- GdCsTe₄ (P4/nbm): PBEsol volume 36.1 Å³ per atom
- Mo₇Nb (R3̄m), neutral Mo antisite on the Nb site, simulation box of 32 atoms: HSE06 density of states within about 0.4 eV of the Fermi level 0.420 states/eV per atom